[hybrid DFT (HSE06)] Ca6La14Sn7GeO42 [R3]: magnetic moment per atom = 0.00 μB per atom
[DFT (r2SCAN)] LaY₃Hf₂Ta₂N₁₀ [No. 1], (111) face (remark: may be polar): surface energy σ = 1.65 J m⁻²
[a fit to the RPA's screening (on r2SCAN's bands)] ordered Ga₀.₅Al₁.₅O₃ [No. 146]: screening wave vector = 1.51 Å⁻¹
[DFT (r2SCAN)] ordered MgW₀.₅Mo₀.₅N₂ [No. 59]: mean atomic volume = 9.7 Å³ per atom
[r2SCAN+D4] BiSbO₂S [No. 14]: bulk modulus = 35 GPa
[DFT (r2SCAN)] Mn₇Ni₂Al₇ [No. 25]: shear modulus G = 55 GPa, Young's modulus E = 139 GPa
[r2SCAN+U] MgFe₅V₆O₂₄ [No. 1]: calculated band gap Eg = 0.52 eV
[r2SCAN+rVV10, against HSE06's band edges] CaSnSeS [No. 160], interstitial hydrogen: position of the defect's donor level below E_CBM = 1.15 eV, acceptor ionisation energy (EA − EV) = 0.46 eV, min(ET − EV, EC − ET) for the deepest defect level = 0.46 eV, ΔE_form(H_i, q = +1) at the VBM = 1.27 eV
[DFT (r2SCAN)] Rh₂ZnTe [No. 166], (101̄4) face: surface energy σ = 0.97 J m⁻²
[r2SCAN+rVV10] Al2SnS4 [P43212]: magnetic moment per atom = 0.00 μB per atom
[DFT (r2SCAN)] BiRh₂Te₃ [No. 4]: E_form = -0.42 eV per atom
[the study of doping limits (r2SCAN, against HSE06's band edges)] zinc germanium dinitride [No. 122]: p-type dopability limit above the valence band edge = 1.17 eV, depth of the n-type pinning level below the bottom of the conduction band = -0.21 eV
[DFT (LDA)] Ca₂Os₃Zn [No. 194]: magnetic moment per atom = 0.00 μB per atom
[DFT (r2SCAN)] CaLuYO₄ [No. 62]: magnetic moment per atom = 0.00 μB per atom
[r2SCANh] Zn₁₆TcP₇N₂₄ [No. 6]: calculated Eg^SOC = 1.48 eV, ρ_calc = 5.53 g/cm3, formation energy with respect to competing phases = 15 meV per atom
[r2SCAN, against HSE06's band edges] SrAcAlTiO₆ [No. 160], interstitial gold: min(ET − EV, EC − ET) for the deepest defect level = 2.04 eV
[hybrid DFT (HSE06)] Zn₃BeO₄ [No. 121]: calculated band gap Eg = 3.39 eV
[DFT (r2SCAN)] Ba₈Bi₃AsSe₂ [No. 11]: magnetic moment per atom = 0.00 μB per atom
[DFT (r2SCAN)] CrRe₂N₂ [No. 57]: E_form = -0.28 eV per atom
[hybrid DFT (HSE06)] orthorhombic CaHfO3 [Pnma]: calculated band gap Eg = 6.17 eV
[the study of a defect (r2SCAN, against HSE06's band edges)] monoclinic GaAlO3 [C2/m], interstitial H: defect formation energy (DFE) with EF at the center of the band gap, under defect-favoring growth conditions = 0.64 eV
[DFT (r2SCAN)] La4Os12Ir3As49 [R-3]: magnetic moment per atom = 0.00 μB per atom
[r2SCAN+rVV10] Ti₅Re₃Cd₂ [No. 99], (001) face: surface energy σ = 1.05 J m⁻²
[DFT (r2SCAN)] Ni₂BiSb [No. 187]: magnetic moment per atom = 0.00 μB per atom
[DFT (r2SCAN)] Mg5PdCd4Si10P20 [I-4]: magnetic moment per atom = 0.00 μB per atom
[r2SCAN+rVV10] LiIn2AsSe2 [I-4m2]: bulk modulus = 42 GPa
[r2SCAN+rVV10] Cs4MgCd5Te2S6 [P21], (100) surface: surface energy σ = 0.38 J m⁻²
[r2SCAN0] BeAl₁₅Hf₇O₃₆(AsO₄) [No. 1]: E_form = -3.31 eV per atom
[DFT (r2SCAN)] NiGe₆₄ [No. 166]: mean atomic volume = 22.6 Å³ per atom
[r2SCAN+rVV10] Ba₂FeS₄ [No. 11]: bulk modulus = 44 GPa
[DFT (r2SCAN)] ZrCu₄Ag [No. 216], (311) face (remark: on the Cu3Ag side of (311), C next to Zr, H to Cu and Zr): r²SCAN co-adsorption energy of adjacent CH₄ fragments = -0.68 eV
[DFT-PBEsol] NaTi₃Ru₂IrAlBi [No. 119]: bulk modulus = 83 GPa